* cubic CoCr (space group Pm-3m, cubic): DFT-r2SCAN magnetic moment on the chromium atom 1.80 μ_B, magnetic moment on the cobalt atom 1.26 μ_B
* RbCe2Se6 (space group Immm): r²SCAN+rVV10 magnetic moment on the cerium atom 0.57 μ_B
* rhombohedral FeK$_{6}$F$_{12}$ (space group R-3, rhombohedral): r²SCAN+U magnetic moment on the iron atom 4.11 μ_B
* tetragonal NbTiO$_{4}$ (space group I-4m2, tetragonal): r²SCAN+U magnetic moment on the titanium atom 0.54 μ_B, magnetic moment on the niobium atom 0.08 μ_B
* Ba4AgP (space group P4/mmm): DFT-r2SCAN magnetic moment on the silver atom -0.10 μ_B
* monoclinic OsSnLi$_{4}$O$_{6}$ (space group C2, monoclinic): DFT-r2SCAN magnetic moment on the osmium atom 0.99 μ_B
* orthorhombic WVO$_{4}$ (space group Cmcm, orthorhombic): r²SCAN+U magnetic moment on the vanadium atom 1.55 μ_B, magnetic moment on the tungsten atom 0.48 μ_B
* monoclinic Cs$_{2}$LiMnC$_{6}$N$_{6}$ (space group C2/m, monoclinic): DFT-r2SCAN magnetic moment on the manganese atom 1.63 μ_B